Q: What does r²SCAN give for Pd2AgAl8 (#12)?
A: The second-order elastic constant C44 is 67.1 GPa, the second-order elastic constant C55 is 56.4 GPa, the second-order elastic constant C66 is 56.5 GPa, the second-order elastic constant C15 is 8.7 GPa, the second-order elastic constant C25 is -8.6 GPa and the second-order elastic constant C35 is 2.7 GPa.